Calculated properties

Q: What does r²SCAN give for the recoil ejection of Ru from the surface of clean Ru(10-10) surface (0 K, 0.92 nm² cell, outermost Ru kicked outward along the normal, 8 Ru-Ru bonds to the surface)?
A: The mean length of its Ru-Ru bonds to the surface (before the kick) is 2.63 Å, the Bader charge of the kicked Ru (before the kick) is -0.05 e and the mean Bader charge of the Ru bonded to it (before the kick) is -0.01 e.